First-principles data

Nb (Im-3m), N migration by the interstitial mechanism, at the highest saddle for diffusion in three dimensions, N next to 4 Nb
functional: DFT (r2SCAN)
nearest N–Nb separation: 2.05 angstrom
separation of the nitrogen atom from the closest ideal N-neighboring niobium lattice site: 1.86 angstrom
jump length λ of the nitrogen atom: 1.66 angstrom